Simulation summary

At the optB86b-vdW level, sodium aurate [C2/m] shows an enthalpy of formation of -0.93 eV atom⁻¹. At the DFT (r2SCAN) level, Y<sub>6</sub>Al<sub>2</sub>N [Fm-3m] shows an enthalpy of formation of -0.66 eV atom⁻¹.